First-principles data

At the r²SCAN level, La2Os2Zn (space group Immm) shows a volume of 22.6 Å³ per atom.

At the r²SCAN+rVV10 level, HgI4Tl2 (space group Fd-3m) shows a computed direct band gap of 1.48 eV.

At the r²SCAN level, CsBi2F7 (space group Fd-3m) (no spin) shows a computed direct band gap of 5.39 eV.

At the GGA-PBE level, NbRuSi (space group Ima2) shows a magnetic moment of 0.00 μB/atom.

At the r²SCAN+U level, Fe2TiO6 (space group P312) shows a computed bandgap of 1.16 eV.

At the GGA-PBE level, NbS4Tl3 (space group I-43m) shows a density ρ of 5.79 g/cc, a ΔE vs. competing phases of -65 meV per atom and an E_coh per atom of 3.83 eV atom⁻¹.

At the LDA level, tetragonal Cu3S4Sn shows a density ρ of 5.00 g/cc and a density of states at the Fermi level of 0.42 per eV per atom. In experiments on it, the density is 4.56 g/cm³ (kuramite).

At the r²SCAN+U level, Fe4Mo3O13 (space group P1) shows a volume of 25.1 Å³ per atom.